Simulation summary

| Crystal | Space group | System | Functional | Result |
|---|---|---|---|---|
| In1 Si2 Zr1 | P4/mmm, No. 123 | - | HSE06 hybrid DFT | density of states within about 0.2 eV of the Fermi level 0.495 states/eV per atom; elastic constant C11 96.21 GPa; elastic constant C12 124.3 GPa; elastic constant C13 87.93 GPa; elastic constant C33 171.5 GPa; elastic constant C44 56.34 GPa |
| As2 Mg1 O6 | P-31m, No. 162 | - | DFT (PBEsol) | elastic constant C33 179.4 GPa; elastic constant C44 56.18 GPa; Poisson's ratio (Hill average) 0.259; longitudinal speed of sound in a polycrystal 7.127 km/s; transverse speed of sound in a polycrystal 4.064 km/s; elastic Debye temperature 620.0 K |
| Bi2 Ge2 S5 | P-3m1, No. 164 | - | DFT-LDA | calculated band gap 0.30 eV |
| YZrPd2Sb2 | P-3m1 | - | DFT-LDA | density of states within about 0.2 eV of the Fermi level 0.626 states/eV per atom |
| Cs1 F1 H1 | C2/m, No. 12 | pressure: 3 GPa | LDA+SOC | calculated band gap 5.33 eV |
| ZnAl2GeN4 | I-42m | - | DFT (PBEsol) | volume 10.9 Å³/atom |
| Hf1 Ir2 Sc2 | P-3m1, No. 164 | - | DFT-LDA | energy of formation -0.84 eV/atom |
| Cd1 S1 Se4 Zn4 | R3m, No. 160 | - | MACE-MPA-0 (machine-learned potential) | volume 24.2 Å³/atom |
| Al4 Cu1 Si1 | R-3m, No. 166 | same cell size and shape as PtAl4Si | revTPSS | density of states within about 0.2 eV of the Fermi level 0.331 states/eV per atom |
| Ta5Mo3 | Im-3m | - | r2SCAN meta-GGA | electron-phonon coupling constant λ 0.703; electrons' mean free path at 300 K 5.543 nm |
| F6 Fe1 V1 | R-3, No. 148 | +2% biaxial strain parallel to (0001) | MACE-MPA-0 (machine-learned potential) | energy relative to the unstrained cell 2.214 meV/atom; mean in-plane stress, positive in tension 0.864 GPa |
| Ge1 Pb4 Sn3 | Amm2, No. 38 | - | DFT-LDA | density of states within about 0.2 eV of the Fermi level 0.183 states/eV per atom |